- K$_2$TaPO$_6$ (space group #225): PBEsol bulk modulus 220 GPa
- sulphur (S) (space group #12): LDA density of states within about 0.2 eV of the Fermi level 0.395 states/eV per atom, mean Fermi velocity 4.641 10⁵ m/s
- WMo2Re2S10, sheet, +1.2% biaxial strain in its plane: PBE ionization energy 4.81 eV
- Mg$_2$ZrTiO$_6$ (space group #123), at 5 GPa, started as Cmmm: PBE enthalpy relative to the P4/mmm structure 0.000 meV/atom
- Ti$_3$PtGe$_4$ (space group #6): PBE formation energy -0.44 eV/atom
- PbReSe4 (space group P3m1), at 0.5 GPa: rev-vdW-DF2 lattice constant a 3.706 Å, lattice constant c 11.82 Å, density 8.375 g/cm³, mean distance to the nearest neighbour 2.690 Å, mean distance from the Pb site to its 6 nearest neighbours 2.816 Å
- SnSiO4 (space group F-43m): HSE06@PBE calculated band gap 4.93 eV
- Pb3C2Ge (space group P3m1), +4.5% uniaxial strain along [0001]: PBE density of states within about 0.2 eV of the Fermi level 0.315 states/eV per atom, energy relative to the unstrained cell 9.795 meV/atom, uniaxial stress, positive in tension 2.505 GPa
- InAlSb2 (space group Pmn21): PBEsol calculated band gap 0.44 eV
- TaWC2 (space group R-3m), +2.4% uniaxial strain along [1-100]: MACE-MPA-0 (machine-learned potential) volume 10.9 Å³/atom
- Ti$_7$IrSi$_8$ (space group #6), +1% biaxial strain in the (001) plane: PBEsol density of states within about 0.4 eV of the Fermi level 0.493 states/eV per atom, energy relative to the unstrained cell 2.270 meV/atom, mean in-plane stress, positive in tension 2.675 GPa
- TiSSe, nanosheet: PW91 work function 5.53 eV
- gallium(II) telluride (GaTe), nanosheet, +3% uniaxial strain in its plane, at right angles to a shortest lattice vector: PBEsol+D3(BJ) lowest optical phonon at the zone centre (negative if imaginary) 38.59 cm⁻¹
- Pt3PdGeSi3 (space group Pm), at 16 GPa: optB88-vdW volume 14.7 Å³/atom
- CaPbSn2O6 (space group P4/mmm): MS2 mean electron effective mass 0.27 m_e
- La$_2$WO$_6$ (space group #19): r2SCAN longest distance from La to its first shell of neighbours 2.686 Å